First-principles data

r2SCAN meta-GGA run on Mg3In3Sn (P6_3/m) finished: indium 5s occupation number per atom = 1.5, occupied In 5s band centre relative to EF = -4.92 eV, indium 5p occupation number per atom = 2.3, occupied In 5p band centre relative to EF = -3.25 eV, tin 5s occupation number per atom = 1.6, occupied Sn 5s band centre relative to EF = -6.59 eV
r2SCAN meta-GGA run on Zr2Ru3Bi2 (R3m) finished: zirconium 4d occupation number per atom = 3.0, VBM-referenced center of mass of the occupied Zr 4d partial DOS = -2.71 eV, ruthenium 4d occupation number per atom = 7.5, VBM-referenced center of mass of the occupied Ru 4d partial DOS = -2.47 eV, bismuth 6s occupation number per atom = 1.6, VBM-referenced center of mass of the occupied Bi 6s partial DOS = -12.20 eV
r²SCAN+U+rVV10 run on CuMnBr5 (C2/c) finished: copper 3d occupation number per atom = 9.5, occupied Cu 3d band centre relative to EF = -3.70 eV, manganese 3d occupation number per atom = 5.2, occupied Mn 3d band centre relative to EF = -4.06 eV, bromine 4p occupation number per atom = 5.4, occupied Br 4p band centre relative to EF = -2.26 eV
r2SCAN meta-GGA run on V6C3N (R3) finished: vanadium 3d occupation number per atom = 3.8, occupied V 3d band centre relative to EF = -2.66 eV, carbon 2p occupation number per atom = 3.3, occupied C 2p band centre relative to EF = -4.51 eV, nitrogen 2p occupation number per atom = 4.1, occupied N 2p band centre relative to EF = -6.13 eV
r2SCAN meta-GGA run on Sc2Pt2Sn (C2/c) finished: scandium 3d occupation number per atom = 1.8, occupied Sc 3d band centre relative to EF = -2.52 eV, platinum 5d occupation number per atom = 9.0, occupied Pt 5d band centre relative to EF = -3.93 eV, tin 5s occupation number per atom = 1.4, occupied Sn 5s band centre relative to EF = -8.27 eV
r2SCAN meta-GGA run on KCmO2 (R-3m) finished: potassium 3p occupation number per atom = 5.9, VBM-referenced center of mass of the occupied K 3p partial DOS = -13.54 eV, number of electrons in occupied 6d states per curium atom = 1.2, mean energy of filled Cm 6d states referenced to the top of the valence band = -2.92 eV, number of electrons in occupied 5f states per curium atom = 7.1, mean energy of filled Cm 5f states referenced to the top of the valence band = -1.17 eV
r2SCAN meta-GGA run on Ca3PtSn5 (P-62m) finished: platinum 5d occupation number per atom = 9.2, occupied Pt 5d band centre relative to EF = -3.59 eV, tin 5s occupation number per atom = 1.6, occupied Sn 5s band centre relative to EF = -7.42 eV, tin 5p occupation number per atom = 3.1, occupied Sn 5p band centre relative to EF = -2.93 eV
r2SCAN meta-GGA run on Pd2Au3Bi2 (P-1) finished: palladium 4d occupation number per atom = 9.4, occupied Pd 4d band centre relative to EF = -2.69 eV, gold 5d occupation number per atom = 9.7, occupied Au 5d band centre relative to EF = -4.37 eV, bismuth 6s occupation number per atom = 1.9, occupied Bi 6s band centre relative to EF = -10.99 eV
r2SCAN meta-GGA run on PdCuZn2 (Fm-3m) finished: palladium 4d occupation number per atom = 9.6, occupied Pd 4d band centre relative to EF = -3.49 eV, copper 3d occupation number per atom = 9.8, occupied Cu 3d band centre relative to EF = -3.18 eV, zinc 3d occupation number per atom = 10, occupied Zn 3d band centre relative to EF = -7.59 eV
r²SCAN+rVV10 run on LaAc3S6 (R-3) finished: lanthanum 5d occupation number per atom = 1.7, lanthanum 4f occupation number per atom = 0.2, VBM-referenced center of mass of the occupied La 4f partial DOS = -0.66 eV, actinium 6d occupation number per atom = 1.7, actinium 5f occupation number per atom = 0.4, VBM-referenced center of mass of the occupied Ac 5f partial DOS = -1.93 eV
r²SCAN+rVV10 run on Y5SiTe5 (C2/m) finished: yttrium 4d occupation number per atom = 2.0, silicon 3p occupation number per atom = 3.3, occupied Si 3p band centre relative to EF = -1.90 eV, tellurium 5s occupation number per atom = 1.7, occupied Te 5s band centre relative to EF = -11.91 eV, tellurium 5p occupation number per atom = 4.6
r2SCAN meta-GGA run on NiGe14Si17 (Pm) finished: silicon 3p occupation number per atom = 2.7, occupied Si 3p band centre relative to EF = -3.95 eV
r²SCAN+rVV10 run on silver indium sulfide (Pmn2_1) finished: silver 4d occupation number per atom = 9.8, occupied Ag 4d band centre relative to EF = -3.62 eV, indium 5s occupation number per atom = 1.0, occupied In 5s band centre relative to EF = -7.63 eV, indium 5p occupation number per atom = 1.5, sulfur 3p occupation number per atom = 4.7
r²SCAN+rVV10 run on Pt2AuBi8 (C2/m) finished: platinum 5d occupation number per atom = 9.0, occupied Pt 5d band centre relative to EF = -3.53 eV, gold 5d occupation number per atom = 9.6, occupied Au 5d band centre relative to EF = -4.98 eV, bismuth 6s occupation number per atom = 1.9, occupied Bi 6s band centre relative to EF = -10.93 eV
r²SCAN+rVV10 run on Ca3PuTe4 (P4/mmm) finished: plutonium 6d occupation number per atom = 2.1, plutonium 5f occupation number per atom = 5.7, occupied Pu 5f band centre relative to EF = -0.63 eV, tellurium 5s occupation number per atom = 1.7, occupied Te 5s band centre relative to EF = -11.98 eV, tellurium 5p occupation number per atom = 5.1
r2SCAN meta-GGA run on LaAu2Ga (P6_3/mmc) finished: gallium 4s occupation number per atom = 1.4, occupied Ga 4s band centre relative to EF = -6.39 eV, gallium 4p occupation number per atom = 2.3, occupied Ga 4p band centre relative to EF = -2.85 eV
r2SCAN meta-GGA run on BaGaSn3 (I4mm) finished: barium 5p occupation number per atom = 6.0, occupied Ba 5p band centre relative to EF = -14.46 eV, gallium 4s occupation number per atom = 1.2, occupied Ga 4s band centre relative to EF = -6.63 eV, gallium 4p occupation number per atom = 2.3, occupied Ga 4p band centre relative to EF = -3.66 eV
r2SCAN meta-GGA run on Y3PtAl3Sn2 (P-62m) finished: tin 5s occupation number per atom = 1.2, occupied Sn 5s band centre relative to EF = -8.28 eV, tin 5p occupation number per atom = 3.0, occupied Sn 5p band centre relative to EF = -3.02 eV
r2SCAN meta-GGA run on Sc2GaSn (P2_1/m) finished: scandium 3d occupation number per atom = 1.8, occupied Sc 3d band centre relative to EF = -1.45 eV, gallium 4s occupation number per atom = 1.2, occupied Ga 4s band centre relative to EF = -6.35 eV, gallium 4p occupation number per atom = 2.6, occupied Ga 4p band centre relative to EF = -2.32 eV
r2SCAN meta-GGA run on HoCuSi (P6_3/mmc) finished: holmium 5d occupation number per atom = 2.2, occupied Ho 5d band centre relative to EF = -2.87 eV, copper 3d occupation number per atom = 9.7, occupied Cu 3d band centre relative to EF = -3.68 eV, silicon 3p occupation number per atom = 3.4, occupied Si 3p band centre relative to EF = -2.73 eV
r2SCAN meta-GGA run on TlCeCuS3 (Cmcm) finished: thallium 6s occupation number per atom = 1.9, VBM-referenced center of mass of the occupied Tl 6s partial DOS = -4.28 eV, thallium 6p occupation number per atom = 0.8, cerium 5d occupation number per atom = 2.2, cerium 4f occupation number per atom = 1.0, VBM-referenced center of mass of the occupied Ce 4f partial DOS = -1.00 eV
r²SCAN+U run on TlCoF3 (Pm-3m) finished: fluorine 2p occupation number per atom = 5.7, VBM-referenced center of mass of the occupied F 2p partial DOS = -3.56 eV
r2SCAN meta-GGA run on MgVSn4 (I4/mcm) finished: vanadium 3d occupation number per atom = 4.0, occupied V 3d band centre relative to EF = -1.33 eV, tin 5s occupation number per atom = 1.6, occupied Sn 5s band centre relative to EF = -6.96 eV, tin 5p occupation number per atom = 2.8, occupied Sn 5p band centre relative to EF = -2.87 eV
r²SCAN+rVV10 run on CaLa2MgO (P4/mmm) finished: lanthanum 5d occupation number per atom = 2.5, occupied La 5d band centre relative to EF = -1.21 eV, lanthanum 4f occupation number per atom = 0.1, occupied La 4f band centre relative to EF = -2.12 eV, oxygen 2p occupation number per atom = 4.9, occupied O 2p band centre relative to EF = -5.13 eV
r2SCAN meta-GGA run on KNpF8 (P4/nmm) finished: potassium 3p occupation number per atom = 6.0, VBM-referenced center of mass of the occupied K 3p partial DOS = -8.91 eV, neptunium 6d occupation number per atom = 1.3, VBM-referenced center of mass of the occupied Np 6d partial DOS = -3.13 eV, neptunium 5f occupation number per atom = 3.2, VBM-referenced center of mass of the occupied Np 5f partial DOS = -2.19 eV
r2SCAN meta-GGA run on Ca2In3Sn4 (C2/m) finished: indium 5s occupation number per atom = 1.5, occupied In 5s band centre relative to EF = -4.67 eV, indium 5p occupation number per atom = 1.9, occupied In 5p band centre relative to EF = -3.20 eV, tin 5s occupation number per atom = 1.6, occupied Sn 5s band centre relative to EF = -6.85 eV
r2SCAN meta-GGA run on Y2Ga2GeSi (Amm2) finished: germanium 4s occupation number per atom = 1.3, occupied Ge 4s band centre relative to EF = -8.58 eV, germanium 4p occupation number per atom = 2.9, occupied Ge 4p band centre relative to EF = -2.85 eV, silicon 3p occupation number per atom = 2.9, occupied Si 3p band centre relative to EF = -2.93 eV
r2SCAN meta-GGA run on YCu2O4 (I41/a) finished: yttrium 4d occupation number per atom = 1.1, VBM-referenced center of mass of the occupied Y 4d partial DOS = -3.85 eV, copper 3d occupation number per atom = 9.1, VBM-referenced center of mass of the occupied Cu 3d partial DOS = -3.18 eV, oxygen 2p occupation number per atom = 5.0, VBM-referenced center of mass of the occupied O 2p partial DOS = -3.52 eV
r²SCAN+rVV10 run on AgAsSe2 (R-3) finished: silver 4d occupation number per atom = 9.8, VBM-referenced center of mass of the occupied Ag 4d partial DOS = -3.43 eV, arsenic 4s occupation number per atom = 1.8, VBM-referenced center of mass of the occupied As 4s partial DOS = -10.70 eV, arsenic 4p occupation number per atom = 2.9, selenium 4p occupation number per atom = 4.4
r2SCAN meta-GGA run on La3Pd4Ga7 (C2/m) finished: gallium 4s occupation number per atom = 1.1, occupied Ga 4s band centre relative to EF = -6.27 eV, gallium 4p occupation number per atom = 2.0, occupied Ga 4p band centre relative to EF = -2.84 eV
r²SCAN+U run on NiPtO4 (Cmmm) finished: nickel 3d occupation number per atom = 8.1, occupied Ni 3d band centre relative to EF = -3.22 eV, platinum 5d occupation number per atom = 7.2, occupied Pt 5d band centre relative to EF = -5.07 eV, oxygen 2p occupation number per atom = 4.9, occupied O 2p band centre relative to EF = -3.67 eV
r2SCAN meta-GGA run on MgCoRuSn (F-43m) finished: cobalt 3d occupation number per atom = 8.0, occupied Co 3d band centre relative to EF = -1.68 eV, ruthenium 4d occupation number per atom = 7.9, occupied Ru 4d band centre relative to EF = -1.90 eV, tin 5s occupation number per atom = 1.4, occupied Sn 5s band centre relative to EF = -8.44 eV